Computed values

hybrid DFT (HSE06) run on tetragonal Cu₂PS₄ (space group I4̄2m) (remark: doubtful: it relaxed to a cell whose proportions differ from the given one's by over 8%; without LO-TO splitting) finished: ω_max(Γ) = 554 cm^-1
vdW-DF2 run on orthorhombic WSi₃O₈ (space group Immm) (remark: doubtful: it includes the strain energy of another functional's geometry) finished: E_form = -2.37 eV/atom